Simulation summary

## PbGe$_7$O$_{16}$ (Cmmm, orthorhombic)
derived from HSE06 and from an estimate of the branch point (r2SCAN) results
shifted CNL position E$_{CNL}$ − E$_C$: 0.41 eV

## MgHg2ZnS4 (Pmn21)
derived from HSE06 and from an estimate of the branch point (r2SCAN) results
shifted CNL position E$_{CNL}$ − E$_C$: -0.35 eV

## TeO3 (P42/mnm)
derived from HSE06 and from an estimate of the branch point (r2SCAN+rVV10) results
shifted CNL position E$_{CNL}$ − E$_C$: 0.63 eV

## Tl$_2$ZnSnO$_6$ (Ibca, orthorhombic)
derived from HSE06 and from an estimate of the branch point (r2SCAN) results
shifted CNL position E$_{CNL}$ − E$_C$: 1.220 eV

## BiGaGe7O18 (P-1)
derived from HSE06 and from an estimate of the branch point (r2SCAN) results
shifted CNL position E$_{CNL}$ − E$_C$: 0.74 eV

## spinel Sn$_2$GeN$_4$
derived from HSE06 and from an estimate of the branch point (r2SCAN) results
shifted CNL position E$_{CNL}$ − E$_C$: -0.05 eV

## ordered In$_{0.8}$Ga$_{0.2}$N (Cmc2$_1$, orthorhombic)
derived from HSE06 and from an estimate of the branch point (r2SCAN) results
shifted CNL position E$_{CNL}$ − E$_C$: 0.71 eV

## InSn2ON3 (R-3m)
derived from HSE06 and from an estimate of the branch point (r2SCAN) results
shifted CNL position E$_{CNL}$ − E$_C$: 0.34 eV

## Hg$_3$AlTe$_3$Br$_3$ (R3, rhombohedral)
derived from HSE06 and from an estimate of the branch point (r2SCAN+rVV10) results
shifted CNL position E$_{CNL}$ − E$_C$: -0.88 eV

## PbGe$_2$O$_6$ (P$\bar{3}$1m, trigonal)
derived from HSE06 and from an estimate of the branch point (r2SCAN) results
shifted CNL position E$_{CNL}$ − E$_C$: 1.830 eV

## Tl$_3$Ga$_5$O$_{12}$ (Pc, monoclinic)
derived from HSE06 and from an estimate of the branch point (r2SCAN+rVV10) results
shifted CNL position E$_{CNL}$ − E$_C$: 1.010 eV